compound	symmetry	system	functional	refractive index at 589 nm, if that lies below the direct gap	birefringence at 589 nm, if that lies below the direct gap
SrHgSb2O7	Imma	gap: G0W0, wavelength: 589, thickness: 500	r2SCAN with independent particles and G0W0's gap, at 589 nm	1.97	0.056
CsScGeSe4	I-4	gap: G0W0, wavelength: 589, thickness: 500	r2SCAN with independent particles and G0W0's gap, at 589 nm	2.21	0.134